First-principles data

* otherwise clean Si<sub>0.5</sub>Ge<sub>0.5</sub>(001)-(2×1) coherently strained to Si (−2.0% strain), reaction Cl* + H* → HCl(g) (recombinative desorption) at neighbouring atoms of two dimers in one row (Si-Cl and Ge-H), 2.36 nm² cell: RPBE//r2SCAN+rVV10 (remark: not checked against measurements; one random arrangement of the alloy) net reaction energy to the desorbed, separated products 1.48 eV, ΔE<sub>r</sub> to the adsorbed product state, prior to desorption 1.46 eV, desorption energy of the volatile product 0.02 eV
* InGaZnO<sub>4</sub> [P2/m, No. 10], Si<sub>Ga</sub>-F<sub>i</sub> associate, Ga and Zn ordered in rows, charge +1, spin 1/2, about C1 symmetry, nucleus: Ga with 5 O at 1.87 to 2.13 Å, 3.58 Å from the atom with the most spin: DFT-HSE06 (remark: a lower, rearranged state exists) ⁶⁹Ga quadrupolar coupling constant C<sub>Q</sub> 7.16 MHz, asymmetry parameter η 0.15, integrated spin magnetization in the atom's Voronoi volume 0.002 electrons, local s-channel spin population (PAW-sphere projection) -0.001 electrons, d-orbital spin population in the atom's PAW sphere 0.003 electrons
* amorphous indium gallium zinc oxide with an atomic ratio of In:Ga:Zn = 4:1:1, O atom (bonded to 4 In; 2.74 Å from the defect) at an O vacancy (charge 0; the missing O was bonded to 4 In; nearest metals In at 1.6 Å, In at 2.0 Å, In at 2.2 Å, In at 2.6 Å and Ga at 3.7 Å): HSE06 on r2SCAN geometries (remark: such values missed their lab check; a learned potential made the glass; it may ionize in a larger cell; the sign means little, as η is near 1) ¹⁷O quadrupole coupling C_Q (eQV_zz/h) -3.39 MHz
* Ru(acac)2 adsorbed on Ru(10-15), acac: acetylacetonate: RPBE//rev-vdW-DF2 (remark: the same calculation in rev-vdW-DF2 missed its lab check) ΔE<sub>form</sub> (ref. Ru(s), CH<sub>4</sub>(g), H<sub>2</sub>O(g), H<sub>2</sub>(g)) 11.66 eV
* gas-phase dissociative ionization e⁻ + Ir(acac)3 → Ir(acac)2⁺ + acac + 2 e⁻, acac: acetylacetonato: r2SCAN-D4//ωB97X-D3(BJ) (remark: not checked against measurements; an electronic state is unsure) 0 K thermochemical threshold energy 9.92 eV
* LiPd<sub>2</sub>Sn [Fm-3m, No. 225]: TASK (remark: not checked against measurements; the lattice has imaginary phonons at 295 K in one or more functionals) ρ₀ × λ, isotropic constant electron mean free path 8.27 ×10⁻¹⁶ Ω m²
* Au [Fm-3m], Li on Au's site at the top of the slip by 1/6[11-2] on (111): RPBE on r2SCAN geometries (remark: not checked against measurements) segregation energy at the site closest to the fault plane (negative = bound) 0.056 eV, ΔE<sub>seg</sub> (most favorable site near the fault, negative = segregation favored) 0.000 eV
* the gas-phase dissociation ZrFCl3⁺ → ZrFCl2⁺ + Cl: ωB97M-V//ωB97X-D3(BJ) (remark: not checked against measurements) dissociation energy D_0 1.48 eV
* oxidative attack of Cl<sub>2</sub> on the Si–Ge bond of the Si(GeH<sub>3</sub>)(OH)<sub>2</sub>–GeH<sub>3</sub> cluster model of SiGe in water, 3 further explicit waters, etchant at 1 mol/L, one-step oxidation: ωB97M-V/C-PCM//B3LYP-D4 (remark: this method missed its lab check; ωB97M-V's barriers for Ge and SiGe are far above those from measured etch rates) Δ‡G at 25 °C (greatest increase from the reactants or any preceding local minimum) 85.6 kJ mol⁻¹, log10 k (Eyring, per bond, k in s⁻¹, 25 °C, 1 M etchant) -2.2
* AlMe3 adsorbed on hydroxylated wurtzite ZnO(0001), with 5.6 bridging OH per nm², coverage 0.92 per nm², intact: r2SCAN+rVV10 (remark: not checked against measurements; partly dissociated, with a bond stretched by over 18%; the slab has an unscreened polarization field; counts from the monomer, though the vapour can be largely dimers; at best metastable, as a reacted form is lower in r2SCAN+rVV10; a bond of the surface opens) energy of adsorption, negative when adsorption is favorable -2.31 eV
* Ru6 on S-deficient monolayer MoS<sub>2</sub> (freestanding, one S vacancy per 16 top S sites), lowest form found, unreacted with the surface: r2SCAN+rVV10 (remark: this method missed its lab check; each separated part has a vacancy of its own) island binding energy per atom with respect to well-separated adatoms (> 0 if bound) -0.29 eV, energy cost of splitting off one atom as an isolated adatom 0.38 eV, reaction energy for dissociation into adsorbed fragments of 3 and 3 atoms 1.11 eV
* amorphous In-Ga-Zn oxide (In:Ga:Zn = 1:1:4), In atom (neighbours O at 2.07, 2.08, 2.18, 2.19 and 2.23 Å; nearest metal Zn at 2.98 Å; 4.87 Å from the defect) at an O vacancy (charge +1; the missing O was bonded to 4 Zn; nearest metals Zn at 2.0 Å, Zn at 2.1 Å, Zn at 2.2 Å, Zn at 3.2 Å and Zn at 3.3 Å): HSE06 on r2SCAN geometries (remark: not checked against measurements; a learned potential made the glass; this method's Ga and In couplings were 30 to 70% too small in two measured radicals; the isotropic part lacks core polarization; this form is never the stable one in HSE06) A<sub>iso</sub>(¹¹⁵In) 57.8 MHz, ¹¹⁵In HFCC (smallest-magnitude principal component) 56.2 MHz, A<sub>mid</sub>(¹¹⁵In) (hyperfine principal value of intermediate magnitude) 56.4 MHz, strongest principal hyperfine coupling to the indium-115 nucleus 60.8 MHz
* second intermediate in the aqueous cleavage of the Si-O bond of Si(NH2)3-OSiH3 (a cluster model of silicon oxynitride) by HF with H3O⁺, 3 further explicit waters, etchant at 1 mol/L, its parts already together, associative path; at this point: adduct: B3LYP-D4/C-PCM interatomic distance r(Si-O) for the bond to the departing group 1.634 angstrom, Si-F bond length (entering group) 1.642 angstrom, entering group–reaction centre–leaving group bond angle 115 degrees
* surface step MoO(acac)* → MoO* + acac* on the Mo(110) surface, acac: acetylacetonate: RPBE//rev-vdW-DF2 (remark: the barrier may be far too high, as the path may not begin at the reactant's lowest pose) activation barrier relative to the adsorbed reactant 1.09 eV
* reaction RhO(Cp)* → RhO* + (Cp)* on Rh(111): harmonic transition-state theory on optB88-vdW//rev-vdW-DF2 (remark: the same calculation in rev-vdW-DF2 missed its lab check on barriers; DFT didn't follow the whole path) decadic logarithm of the forward rate coefficient in s⁻¹ at 200 °C 3.7, decadic logarithm of the forward rate coefficient in s⁻¹ at 300 °C 5.2, decadic logarithm of the forward rate coefficient in s⁻¹ at 400 °C 6.3, log10 of the backward rate constant in site⁻¹ s⁻¹ at 300 °C and unit coverages 6.9
* gas-phase dissociative electron attachment e⁻ + GaMe(OtBu) → GaMe + OtBu⁻: r2SCAN-D4//ωB97X-D3(BJ) (remark: not checked against measurements) 0 K thermochemical threshold energy 0.76 eV
* gaseous OsF, name: osmium monofluoride: B2GP-PLYP-D3(BJ)//ωB97X-D3(BJ) (remark: not checked against measurements; includes a large, rough spin-orbit shift) IP_vert 8.91 eV, adiabatic IP 8.90 eV, vertical electron affinity (VEA) 1.40 eV, EA (adiabatic) 1.64 eV
* wurtzite AlN alloyed with Gd at 16.7% of the cation sites, stress-free, one quasi-random Al40Gd8N48 cell: DFT-HSE06 c-axis longitudinal speed of sound under open-circuit conditions 8.46 km/s
* β-Si<sub>3</sub>N<sub>4</sub>(0001), surface coverage 6.0 NH<sub>2</sub> nm⁻² and 6.0 NH nm⁻², reaction N-H* + AlCl3 → N-AlCl2* + HCl (first ligand exchange), 1.50 nm² cell: ωB97M-V//r2SCAN+rVV10 (remark: r2SCAN+rVV10 missed its lab check on barriers; the saddle may be that of another motion) barrier height referenced to the adsorbed state 1.39 eV, ΔE‡ measured from the infinitely separated reactants -0.98 eV, activation energy of the reverse reaction starting from an intermediate 0.19 eV, maximum uphill energy along the full pathway through desorption, from any state to any later one 1.74 eV
* beryllium- and silicon-codoped wurtzite AlN, with 4.17% and 4.17% of cation sites occupied, respectively, stress-free, one quasi-random Al44Be2Si2N48 cell: r2SCAN+rVV10 (remark: this method missed its lab check) k_t² 6.3 %
* gas-phase dissociative ionization e⁻ + EtCpH → C7H9 (SMILES C[CH]C1=CC=CC1) + H⁺ + 2 e⁻, parent molecule: 1-ethylcyclopentadiene: B2GP-PLYP-D3(BJ)//ωB97X-D3(BJ) (remark: this method's mean absolute error is over its lab check's limit; spin-contaminated) 0 K thermochemical threshold energy 16.92 eV
* gas-phase dissociative ionization e⁻ + BH(OMe) → BH⁺ + OCH3 + 2 e⁻: ωB97M-V//ωB97X-D3(BJ) (remark: not checked against measurements) 0 K thermochemical threshold energy 14.74 eV
* gaseous RhCp(py), name: (cyclopentadienyl)(pyridine)rhodium: binary-encounter-Bethe (BEB) theory on Hartree-Fock orbitals with an ωB97M-V threshold (remark: not checked against measurements; Hartree-Fock's electronic state may differ from DFT's) Maxwellian-averaged ionization rate coefficient at an electron temperature of 2 eV 1.2e-15 m³/s, Maxwellian-averaged ionization rate coefficient at an electron temperature of 3 eV 7.5e-15 m³/s, Maxwellian-averaged ionization rate coefficient at an electron temperature of 5 eV 4.1e-14 m³/s, Maxwellian-averaged ionization rate coefficient at an electron temperature of 10 eV 2e-13 m³/s
* I atom elimination from SnHI upon gas-phase electron capture to leave the SnH⁻ anion: PBE0-D3(BJ)//ωB97X-D3(BJ) (remark: not checked against measurements) 0 K thermochemical threshold energy 1.54 eV